Calculated properties

crystal  symmetry  functional  result
CaF₃Na  Pnma  r²SCAN  NN Ca–F separation 2.23 Å; NN Na–F separation 2.26 Å
IrRhSn₂Ta₂  Pm  r²SCAN  NN Rh–Sn separation 2.65 Å; NN Ta–Ir separation 2.66 Å; NN Ir–Sn separation 2.67 Å; NN Ta–Rh separation 2.67 Å
AsGeNaRh₂  I4mm  r²SCAN  NN Rh–As separation 2.42 Å; NN Rh–Ge separation 2.43 Å; NN Na–As separation 3.18 Å
CsUBr₆ (cesium hexabromouranate(V))  R3̄m  r2SCAN+U  NN U–Br separation 2.69 Å; NN Cs–Br separation 4.23 Å
Ba₂CeO₆Ti  C2/m  r²SCAN  NN Ti–O separation 1.98 Å; NN Ce–O separation 2.23 Å; NN Ba–O separation 2.86 Å
Hf2Rh3In  P4/mmm  r²SCAN  NN Hf–Rh separation 2.75 Å; NN Rh–In separation 2.85 Å
KRbSeSiTe₂  C2/m  r2SCAN+rVV10  NN Si–Se separation 2.22 Å; NN Si–Te separation 2.46 Å; NN K–Se separation 3.25 Å; NN Rb–Se separation 3.43 Å
F₈GeNi₂  C2/m  r2SCAN+U  NN Ge–F separation 1.79 Å; NN Ni–F separation 1.97 Å
Ba3TaAs3O  Pnma  r2SCAN+rVV10  NN Ta–O separation 1.86 Å; NN Ta–As separation 2.46 Å; NN Ba–O separation 2.65 Å
CoCuGaSc  F4̄3m  r²SCAN  NN Co–Ga separation 2.64 Å; NN Sc–Co separation 2.64 Å; NN Sc–Cu separation 2.64 Å
Ag₃Ga₂Zn₃  C2/m  r²SCAN  nearest-neighbour Zn–Zn distance 2.62 Å; NN Ag–Zn separation 2.70 Å; NN Ag–Ga separation 2.74 Å
hexagonal zinc indium sulfide  P6₃mc  r2SCAN+rVV10  NN Zn–S separation 2.29 Å; NN In–S separation 2.44 Å
CuSc6Se5  C2/m  r²SCAN  NN Cu–Sc separation 2.57 Å; NN Sc–Se separation 2.73 Å
Al₂AuBaPd  P4/nmm  r²SCAN  NN Pd–Al separation 2.54 Å; NN Au–Al separation 2.66 Å; NN Ba–Pd separation 3.43 Å
AgCuF₆  R3̄  r²SCAN  NN Cu–F separation 1.88 Å; NN Ag–F separation 2.06 Å
Sc6IrZn5  Cmmm  r²SCAN  NN Sc–Ir separation 2.80 Å; NN Sc–Zn separation 2.83 Å
Co₂₄Fe₅  I4̄3m  r²SCAN  nearest-neighbour Co–Co distance 2.22 Å; NN Fe–Co separation 2.43 Å
C4H5LiO2  C2/c  r2SCAN+rVV10  NN H–C separation 1.09 Å; NN C–O separation 1.26 Å; NN Li–O separation 1.91 Å
AlGa₂Zr₅  I4/mcm  r²SCAN  nearest-neighbour Ga–Ga distance 2.62 Å; NN Zr–Ga separation 2.82 Å; NN Zr–Al separation 2.98 Å
C3H11AlOSi  C2/c  r2SCAN+rVV10  NN H–C separation 1.09 Å; NN Al–H separation 1.59 Å; NN Si–O separation 1.68 Å
AuO₆ScSr₂  Fm3̄m  r²SCAN  NN Au–O separation 1.97 Å; NN Sc–O separation 2.05 Å; NN Sr–O separation 2.84 Å
CuIrScY  F4̄3m  r²SCAN  NN Sc–Ir separation 2.89 Å; NN Y–Cu separation 2.89 Å; NN Y–Ir separation 2.89 Å
CoV₇  I4/mmm  r²SCAN  nearest-neighbour V–V distance 2.53 Å; NN V–Co separation 2.54 Å
Mn₃Pt₂Rh₃  Cmmm  r²SCAN  NN Mn–Rh separation 2.66 Å; NN Mn–Pt separation 2.70 Å; NN Rh–Pt separation 2.70 Å
C₇H₈O₂S₂  P2₁/c  r2SCAN+rVV10  NN C–H separation 1.09 Å; NN O–S separation 1.45 Å; NN C–S separation 1.83 Å
Ag₈Al₃  C2/m  r²SCAN  NN Ag–Al separation 2.79 Å
Cu₂F₈InK  I422  r²SCAN  NN Cu–F separation 1.89 Å; NN In–F separation 2.20 Å; NN K–F separation 2.59 Å
Zr3Sn2  P4/mbm  r²SCAN  NN Zr–Sn separation 2.90 Å
MnO₄SiZn  Cmcm  r2SCAN+U  NN Si–O separation 1.62 Å; NN Zn–O separation 1.91 Å; NN Mn–O separation 2.16 Å
SmIrSi3  I4mm  r²SCAN  NN Ir–Si separation 2.34 Å; NN Sm–Si separation 3.09 Å
Ag₃AlIn₄La₂  P4̄m2  r²SCAN  NN Ag–In separation 2.66 Å; NN In–Al separation 2.77 Å; NN La–In separation 3.47 Å
C15 Zn₂Zr  -  r²SCAN  nearest-neighbour Zn–Zn distance 2.60 Å; NN Zr–Zn separation 3.05 Å